First-principles data

Al3PtTa2 in P63/mmc, lattice fixed to that of Ta2NiAl3 by HSEsol+SOC -> theoretical VBM–CBM gap 0.00 eV
BiBr5IInRb2 in P1, lattice fixed to that of K2InBiIBr5 by MS-B86bl -> theoretical VBM–CBM gap 0.95 eV